First-principles data

GaSeZr (No. 129), (100) surface, 9.1 Å film by HISS → density of states within about 0.2 eV of the Fermi energy 0.435 states/eV per atom
HO2RbS (No. 12), selenium dopant on an oxygen site (site 2 of 3), 1 in 16 by r2SCAN → lattice parameter a 10.45 Å, b-axis lattice constant 6.139 Å, c lattice constant 12.31 Å, average distance from the dopant site to its nearest neighbor 2.132 Å, lattice volume change on a per-atom basis 7.932 %
Nb2S7TeW2 (No. 156), neutral tellurium antisite on the sulfur site (site 1 of 7), 36-atom cell by HSE06+D3(BJ) → density of states within about 0.4 eV of the Fermi energy 0.376 states/eV per atom
Ag5Ge2O6 (No. 162), neutral germanium antisite on the silver site (10-fold site), 39-atom cell, from the pure elements by AM05 (remark: doubtful: it includes the strain energy of another functional's geometry) → defect formation energy -0.60 eV
Pb7S5SeTe (No. 8), neutral vacancy on the lead sublattice (site 4 of 7), 42-atom cell, from the pure elements by r2SCAN+rVV10 → defect formation energy 2.50 eV
NbMo2Pt (Ama2), (110) surface, 10.2 Å film by r2SCAN → calculated band gap 0.00 eV
Ca2MgO3 (No. 71), (001) surface, 9.8 Å film by r2SCAN → surface energy σ 1.59 J/m2
CoPdSi4 (R-3m) by AM05 → density of states within about 0.4 eV of the Fermi energy 0.205 states/eV per atom
Na2LaO6I (R-3), Cl substituting for O, 1 in 18 by PBEsol → total spin magnetic moment of the cell 1 μ_B, maximum site-projected spin moment 0.154 μ_B
Si3Y (No. 139), ytterbium dopant on an yttrium site (site 1 of 2), 1 in 8 by r2SCAN (remark: doubtful: the average over energy may be far from the value at the Fermi level itself, and can even change the other way) → density of states within about 0.4 eV of the Fermi energy 0.363 states/eV per atom
Hf4S3Si4Te (No. 107) by PBEsol → density 8.150 g/cm³, average nearest-neighbor distance 2.600 Å, lattice parameter a 4.939 Å, c lattice constant 17.54 Å, average distance from S to its 5 nearest neighbors 2.787 Å, average distance from Te to its 5 nearest neighbors 2.889 Å
ZrV2Te6, sheet by v2-sregTM → density of states within about 0.4 eV of the Fermi energy 0.559 states/eV per atom, spin polarisation near the Fermi level 54.63 %, maximum site-projected spin moment 1.529 μ_B